DFT results

* tetragonal Ba2ZnF6 (space group I4/mmm), -3% (110) biaxial strain, out-of-plane dimension fixed: HSE06 mean distance to the closest neighbouring atom 2.241 Å, shortest Zn–neighbor distance in the first coordination shell 1.941 Å, maximum distance from Zn to its first-shell neighbors 2.038 Å
* MgNiSn2O6 (space group R3), spins ferromagnetic: r2SCAN50 theoretical band-gap energy 7.8 eV